DFT-r2SCAN gives Sc incorporated on the Ti sublattice (Sc$_\text{Ti}$) in tetragonal PbTiO$_{3}$ (remark: this charge state isn't settled) a Bader charge on Sc for defect charge state q = +1 of 2.10 e and a Bader charge on Sc for defect charge state q = -1 of 2.06 e.
r2SCAN+rVV10 gives a top Sc atom (originally bonded to 6 F) carrying 2 HCOO (the surface has 2 F fewer) on ScF$_{3}$(100) surface at a six-coordinate site (1.62 nm² cell) an atomic charge of Sc from Bader analysis of 2.26 e, a total Bader charge of the ligands of -1.42 e, an outward shift of the Sc atom of -0.20 Å, a bond length from the Sc atom to its nearest bonded surface atom of 2.01 Å and a number of surface atoms still bonded to the Sc atom of 4.